Computed values

bare (111)-oriented platinum surface, ordered monolayer of the carboxylic acid C12H24O2 (R-COOH → RCOO* + ½ H2, R = undecyl) by rev-vdW-DF2 (remark: this kind of calculation missed its lab check) -> packing density with the lowest energy per molecule (out of 3.75, 4.28 and 5) 3.75 molecules/nm²
reaction CH2C(C)CH* → CH2CC* + CH* on Al/Cu-terminated η2-CuAl(001) (axes b < c < a) by RPBE//rev-vdW-DF2 -> activation barrier from the adsorbed reactant 1.53 eV
(10-14) MnCl2, reaction Mn* + 2 Cl* + PF3(g) → Mn vacancy + MnCl2(PF3)(g) at a top Mn atom (originally bonded to 5 Cl), 1.58 nm² cell by HSE06-D3(BJ)//r²SCAN+rVV10 (remark: not checked against measurements) -> overall reaction energy per atom removed 2.71 eV
N,N'-dimethylacetamidinate (Me-amd) adlayer on Al/Ru-terminated RuAl(110), 1.01 nm² cell, Me-amd: N,N'-dimethylacetamidinate by r²SCAN+rVV10//rev-vdW-DF2 (remark: not checked against measurements; the surface itself rearranges; at best metastable in rev-vdW-DF2; a forced packing, past saturation; the slab's lower magnetic state isn't used) -> mean formation energy per adsorbate (4.9 per nm², against CH4(g), NH3(g) and H2(g)) 5.14 eV
Zr substitution for Hf at the (-111) twin boundary in m-HfO2, charge 0, one solute atom per 1.32 nm² by DFT (PBEsol) (remark: not checked against measurements) -> segregation energy from a substitutional site in bulk HfO2 (negative if bound) (most stable site) -0.08 eV
wurtzite AlN (space group P63mc), Ge on Al's site next to Zr on Al's site, charge -1, spin 1/2, about Cs symmetry, nucleus: Al with 4 N at 1.87 to 1.90 Å, 3.01 Å from the atom with the most spin, mean of 2 alike by HSE06 hybrid DFT (remark: the isotropic part lacks core polarization) -> principal ²⁷Al hyperfine value (smallest in size) 5.81 MHz, principal ²⁷Al hyperfine value (middle in size) 6.08 MHz, principal ²⁷Al hyperfine value (largest in size) 8.66 MHz
reaction SiH3CH3* → CH3* + SiH3* on Si-terminated tetragonal MoSi2(112) precovered with 6.5 CH3 per nm², 1.24 nm² cell by optB88-vdW//rev-vdW-DF2 (remark: the same calculation in rev-vdW-DF2 missed its lab check on clean surfaces' barriers; the layer has a lower arrangement that the search missed; the barrier may be far too high, as the path may not begin at the reactant's lowest pose; the surface itself rearranges; counts from the reactant's rearranged layer; the top may be too high, as its layer is in a higher form than the reactant's; may include a further rebuilding of the surface) -> energy of the transition state relative to the gas-phase reactant 2.77 eV, energy of the transition state less that on the clean surface, both relative to the gas 1.80 eV
MgZnO2 (space group Pmc2_1, No. 26), F_{i} defect, an ordered alloy by HSE06 hybrid DFT -> distance from the F atom to its nearest neighbour, Mg (charge -1) 1.97 Å
adsorbate-free Ge(100) with buckled Ge-Ge dimers in a p(2×2) arrangement, C atom (bonded to 3 H and Si; one of 3 alike) of intact adsorbed SiHMe3, coverage 0.78 per nm² by r²SCAN ΔSCF on r²SCAN+rVV10 geometries (remark: not checked against measurements) -> core-level C 1s binding-energy shift (relative to C bonded to 3 H and Si in gaseous SiHMe3) -0.74 eV, initial-state part of the C 1s shift (relative to C bonded to 3 H and Si in gaseous SiHMe3) 1.04 eV, final-state (screening) part of the C 1s shift (relative to C bonded to 3 H and Si in gaseous SiHMe3) -1.78 eV
amorphous InGaO_x (In/Ga = 2/1), O atom (bonded to 3 In and 1 Ga; 3.46 Å from the defect) at interstitial H (charge +1; as a hydroxyl; nearest metals Ga at 2.4 Å, Ga at 2.4 Å, Ga at 2.4 Å, In at 2.8 Å and In at 2.9 Å) by r2SCAN meta-GGA (remark: not checked against measurements; a learned potential made the glass; without the cell's charged background, about 0.2 eV higher per unit of positive charge; with the core hole its sign may differ) -> initial-state O 1s binding-energy shift (relative to its element's mean in the defect-free film) 0.09 eV, initial-state O 1s binding-energy shift (relative to the same atom without the defect) 0.40 eV
(111) face of silicon capped with fluorine atoms, reaction H(g) + F* → HF(g) (abstraction by a radical) at a surface Si atom, 1.15 nm² cell by HSE06-D3(BJ)//r²SCAN+rVV10 (remark: r2SCAN+rVV10 missed its lab check on barriers) -> activation barrier (from the adsorbed state) 0.99 eV, transition-state energy (relative to the separated reactants) 0.97 eV, reverse barrier (from the adsorbed products) 1.56 eV, overall barrier (largest rise from any state to a later one, desorption included) 0.99 eV
wurtzite GaN, (F_{N} + Be_{Ga}) complex, net spin 1 μB at charge 0 and 0 μB at charge -1 by HSE06 hybrid DFT (remark: one charge is never the lowest (negative U); such barriers missed their lab check, and real ones can be far lower) -> classical capture barrier from the configuration-coordinate curves (electron capture at charge 0) 0.07 eV, Marcus capture barrier (electron capture at charge 0) 0.07 eV, classical capture barrier from the configuration-coordinate curves (hole capture at charge -1) 0.80 eV, Marcus capture barrier (hole capture at charge -1) 0.63 eV
the reaction H2O2* → 2 OH* on Mo(110) precovered with 2.3 (Cp) per nm², 1.75 nm² cell by RPBE//rev-vdW-DF2 (remark: no saddle, as the path falls straight to the products; a reactant or product has no intact minimum) -> energy of the proposed path's top above the separately adsorbed products 4.57 eV, energy of the proposed path's top relative to the gas-phase reactant -0.12 eV
reaction H2* → 2 H* on Si-terminated IrSi(011) (axes b < a < c) precovered with 8.9 Cl per nm², 1.57 nm² cell by optB88-vdW//rev-vdW-DF2 (remark: not checked against measurements) -> reaction energy (each species adsorbed separately) -0.86 eV
β-Si3N4 (space group P6_3/m, No. 176), (O_{i} + O_{N}) complex, on the N site with 3 Si neighbours at a mean 1.74 Å, net spin 1 μB at charge -2 and 0 μB at charge -3 by HSE06 hybrid DFT (remark: one charge is never the lowest (negative U); one vibration describes it poorly; such values missed their lab check) -> Huang Rhys factor (charge -2, from the geometry of charge -3) 35, effective phonon energy (charge -2, along the -2/-3 configuration coordinate) 48 meV, Huang Rhys factor (charge -3, from the geometry of charge -2) 39, effective phonon energy (charge -3, along the -2/-3 configuration coordinate) 41 meV, emission width at 0 K (hole capture at charge -3) 0.51 eV
monoclinic ZrO2, (Sr_{Zr} + Ge_{Zr}) complex, charge -1, spin 1/2, about C1 symmetry, nucleus: O with 3 Zr at 2.05 to 2.18 Å, 2.72 Å from the atom with the most spin by PBEsol on HSE06 geometries (remark: this charge is never the stable one; the sign means little, as η is near 1) -> quadrupole coupling eQVzz/h of ¹⁷O -0.51 MHz